Simulation summary

| Compound | Symmetry | Case | Theory | Remark | Surface energy per unit area [J/m^2] |
|---|---|---|---|---|---|
| Sr2CN2F2 | P-3m1 | (11-20) surface, 8.0 Å film | r2SCAN+D4 | - | 0.66 |
| ScAu8Ga2(010) surface | P-1, #2 | slab thickness = 9.8 Å | MACE-MPA-0 (machine-learned potential) | - | 0.65 |
| Cs2MgI4 | I4/mmm | (100) surface, 11.6 Å film | MACE-MPA-0 (machine-learned potential) | - | 0.11 |
| Mg2PdAu8 | C2/m | (110) surface, 11.6 Å film | DFT-r2SCAN | - | 1.23 |
| La2Au | Pnma | (001) surface, 4.7 Å film | DFT-HSE06 | doubtful: it includes the strain energy of another functional's geometry | 0.73 |
| KAs(001) surface | P212121, #19 | slab thickness = 11.5 Å | HISS | doubtful: it includes the strain energy of another functional's geometry | 0.20 |
| IrCu3(100) surface | P4/nmm, #129 | slab thickness = 8.0 Å | DFT-r2SCAN | - | 2.10 |
| vacancy-ordered double perovskite Rb2ZrCl6(111) surface | - | slab thickness = 5.8 Å | DFT-HSE06 | - | 0.05 |